First-principles data

1. magnesium oxide (MgO), Ga$_{\mathrm{Mg}}$–Ti$_{\mathrm{Mg}}$, charge -1, spin 1, about C2v symmetry, nucleus: O with 5 Mg at 2.03 to 2.11 Å and 1 Ti at 2.20 Å, 2.2 Å from the atom with the most spin, mean of 2 alike: r²SCAN on HSE06 geometries (remark: in a test radical the isotropic part was over 25% off the all-electron value) isotropic ¹⁷O hyperfine constant A$_{iso}$ -3.27 MHz, ¹⁷O anisotropic hfi parameter (A∥ − a)/2 1.73 MHz
2. sapphire (alumina), Si$_{\mathrm{Al}}$–Si$_{\mathrm{Al}}$, charge -1, spin 1/2, about C3 symmetry, nucleus: O with 4 Al at 1.87 to 1.98 Å, 2.69 Å from the atom with the most spin, mean of 3 alike: hybrid DFT (HSE06) (remark: this charge is never the stable one) isotropic ¹⁷O hyperfine constant A$_{iso}$ -54.3 MHz, ¹⁷O anisotropic hfi parameter (A∥ − a)/2 -7.67 MHz, ¹⁷O quadrupolar coupling constant C$_Q$ 2.26 MHz, electric field gradient asymmetry parameter 0.39, Voronoi spin population of the atom 0.063 electrons, atomic s spin population ρ$_s$ (PAW sphere) 0.006 electrons
3. aluminum nitride (AlN), O$_{\mathrm{N}}$–O$_{\mathrm{N}}$, charge -1, spin 1/2, about C1 symmetry, nucleus: O with 3 Al at 1.80 to 1.91 Å, part of the defect, 1.91 Å from the atom with the most spin: PBEsol on HSE06 geometries (remark: this charge is never the stable one) isotropic ¹⁷O hyperfine constant A$_{iso}$ -14.7 MHz, ¹⁷O anisotropic hfi parameter (A∥ − a)/2 -4.11 MHz, ¹⁷O quadrupolar coupling constant C$_Q$ 2.64 MHz, Voronoi spin population of the atom 0.027 electrons
4. zinc oxide (ZnO), point defect Mn$_{\mathrm{Zn}}$, charge 0, spin 5/2, about C3v symmetry, nucleus: O with 4 Zn at 1.97 to 1.98 Å, 4.97 Å from the atom with the most spin, mean of 9 alike: r²SCAN on HSE06 geometries (remark: in a test radical the isotropic part was over 25% off the all-electron value) isotropic ¹⁷O hyperfine constant A$_{iso}$ -0.70 MHz, ¹⁷O anisotropic hfi parameter (A∥ − a)/2 -0.11 MHz
5. baddeleyite (zirconia), C$_{\mathrm{O}}$–Mg$_{\mathrm{Zr}}$, charge 0, spin 1, on the O site with 3 Zr at a mean 2.09 Å, about C1 symmetry, nucleus: O with 3 Zr at 2.15 to 2.21 Å and 1 Mg at 2.27 Å, 2.7 Å from the atom with the most spin: hybrid DFT (HSE06) isotropic ¹⁷O hyperfine constant A$_{iso}$ -9.24 MHz, ¹⁷O anisotropic hfi parameter (A∥ − a)/2 -2.28 MHz, ¹⁷O quadrupolar coupling constant C$_Q$ 0.91 MHz, electric field gradient asymmetry parameter 0.89, Voronoi spin population of the atom 0.038 electrons, atomic s spin population ρ$_s$ (PAW sphere) 0.002 electrons
6. quartz (silica) in P3$_2$21, #154, point defect K$_{\mathrm{i}}$, charge 0, spin 1/2, about C1 symmetry, nucleus: O with 2 Si at 1.58 to 1.68 Å, 1.68 Å from the atom with the most spin: hybrid DFT (HSE06) (remark: this charge is never the stable one) isotropic ¹⁷O hyperfine constant A$_{iso}$ -136 MHz, ¹⁷O anisotropic hfi parameter (A∥ − a)/2 -14.3 MHz, ¹⁷O quadrupolar coupling constant C$_Q$ -4.34 MHz, electric field gradient asymmetry parameter 0.55, Voronoi spin population of the atom 0.105 electrons, atomic s spin population ρ$_s$ (PAW sphere) 0.015 electrons
7. zircon-type hafnium silicate, Y$_{\mathrm{Hf}}$–H$_{\mathrm{i}}$, charge +1, spin 1/2, about C1 symmetry, nucleus: O with 1 Si at 1.60 Å, 1 Hf at 2.17 Å and 1 Y at 2.33 Å, 2.55 Å from the atom with the most spin: PBEsol on HSE06 geometries isotropic ¹⁷O hyperfine constant A$_{iso}$ -0.99 MHz, ¹⁷O anisotropic hfi parameter (A∥ − a)/2 -7.24 MHz, ¹⁷O quadrupolar coupling constant C$_Q$ -2.91 MHz, Voronoi spin population of the atom 0.045 electrons
8. baddeleyite-type hafnium oxide, Sc$_{\mathrm{Hf}}$–W$_{\mathrm{Hf}}$, charge +2, spin 1/2, about C1 symmetry, nucleus: O with 3 Hf at 2.04 to 2.18 Å, 2.74 Å from the atom with the most spin: hybrid DFT (HSE06) isotropic ¹⁷O hyperfine constant A$_{iso}$ -9.35 MHz, ¹⁷O anisotropic hfi parameter (A∥ − a)/2 -8.90 MHz, Voronoi spin population of the atom 0.050 electrons, atomic s spin population ρ$_s$ (PAW sphere) 0.002 electrons, PAW-sphere p spin population of the atom 0.046 electrons
9. ordered Hf$_{0.5}$Zr$_{0.5}$O$_2$ in Pc, #7, La$_{\mathrm{Hf}}$–Ti$_{\mathrm{Hf}}$, polar orthorhombic phase, Hf and Zr in alternate (001) planes, charge 0, spin 1/2, about C1 symmetry, nucleus: O with 1 Ti at 1.86 Å, 1 Zr at 2.24 Å and 1 La at 2.60 Å, 2.23 Å from the atom with the most spin: PBEsol on HSE06 geometries (remark: a lower, rearranged state exists) isotropic ¹⁷O hyperfine constant A$_{iso}$ -30.2 MHz, ¹⁷O anisotropic hfi parameter (A∥ − a)/2 -51.4 MHz, ¹⁷O quadrupolar coupling constant C$_Q$ -4.76 MHz, Voronoi spin population of the atom 0.340 electrons
10. rutile titanium dioxide in P4$_2$/mnm, #136, point defect Co$_{\mathrm{Ti}}$, charge +2, spin 3/2, about Cs symmetry, nucleus: O with 3 Ti at 1.87 to 2.14 Å, 2.72 Å from the atom with the most spin: r²SCAN on HSE06 geometries (remark: a lower, rearranged state exists; in a test radical the isotropic part was over 25% off the all-electron value) isotropic ¹⁷O hyperfine constant A$_{iso}$ -3.77 MHz, ¹⁷O anisotropic hfi parameter (A∥ − a)/2 1.72 MHz
11. rutile tin dioxide, point defect Co$_{\mathrm{Sn}}$, charge 0, spin 1/2, about D2h symmetry, nucleus: O with 1 Co at 1.93 Å and 2 Sn at 2.08 to 2.09 Å, 1.93 Å from the atom with the most spin, mean of 4 alike: r²SCAN on HSE06 geometries (remark: in a test radical the isotropic part was over 25% off the all-electron value) isotropic ¹⁷O hyperfine constant A$_{iso}$ -0.05 MHz, ¹⁷O anisotropic hfi parameter (A∥ − a)/2 5.48 MHz
12. antiferrodistortive strontium titanate, point defect Ir$_{\mathrm{Ti}}$, charge 0, spin 1/2, about C1 symmetry, nucleus: O with 1 Ti at 1.94 Å, 1 Ir at 1.97 Å and 2 Sr at 2.67 to 2.70 Å, 1.97 Å from the atom with the most spin, mean of 2 alike: DD-PBE0 on HSE06 geometries (remark: some of the distortion may be the host's own) isotropic ¹⁷O hyperfine constant A$_{iso}$ -3.16 MHz, ¹⁷O anisotropic hfi parameter (A∥ − a)/2 -11.4 MHz, ¹⁷O quadrupolar coupling constant C$_Q$ -4.73 MHz, Voronoi spin population of the atom 0.073 electrons
13. cubic yttrium oxide, point defect Cl$_{\mathrm{O}}$, charge 0, spin 1/2, about C1 symmetry, nucleus: O with 4 Y at 2.23 to 2.29 Å, 3.87 Å from the atom with the most spin: PBEsol on HSE06 geometries isotropic ¹⁷O hyperfine constant A$_{iso}$ -12.4 MHz, ¹⁷O anisotropic hfi parameter (A∥ − a)/2 -2.13 MHz, ¹⁷O quadrupolar coupling constant C$_Q$ -0.55 MHz, Voronoi spin population of the atom 0.046 electrons
14. β-Ga2O3 in C2/m, Al on Ga's site next to Mg on Ga's site, charge +1, spin 1, on the Ga site with 6 O at a mean 2.00 Å and the Ga site with 6 O at a mean 2.00 Å, about C1 symmetry, nucleus: O with 2 Ga at 1.86 to 1.87 Å and 1 Al at 1.88 Å, 5.12 Å from the atom with the most spin: PBEsol on HSE06 geometries isotropic ¹⁷O hyperfine constant A$_{iso}$ -4.26 MHz, ¹⁷O anisotropic hfi parameter (A∥ − a)/2 -8.23 MHz, ¹⁷O quadrupolar coupling constant C$_Q$ 4.65 MHz, Voronoi spin population of the atom 0.105 electrons
15. rutile GeO2 in P42/mnm, As on Ge's site, charge 0, spin 1/2, about D2h symmetry, nucleus: O with 3 Ge at 1.87 to 1.91 Å, 4.42 Å from the atom with the most spin, mean of 8 alike: DD-PBE0 on HSE06 geometries (remark: this charge is never the stable one) isotropic ¹⁷O hyperfine constant A$_{iso}$ -7.50 MHz, ¹⁷O anisotropic hfi parameter (A∥ − a)/2 -0.85 MHz, ¹⁷O quadrupolar coupling constant C$_Q$ 8.02 MHz, Voronoi spin population of the atom 0.005 electrons
16. A-type lanthanum oxide, N$_{\mathrm{O}}$–Si$_{\mathrm{La}}$, charge -1, spin 1/2, on the O site with 4 La at a mean 2.39 Å, about C1 symmetry, nucleus: O with 4 La at 2.32 to 2.42 Å, 4.61 Å from the atom with the most spin: PBEsol on HSE06 geometries (remark: this charge is never the stable one; the cell is far too small for this state) isotropic ¹⁷O hyperfine constant A$_{iso}$ -0.23 MHz, ¹⁷O anisotropic hfi parameter (A∥ − a)/2 -3.16 MHz, ¹⁷O quadrupolar coupling constant C$_Q$ 0.79 MHz, Voronoi spin population of the atom 0.068 electrons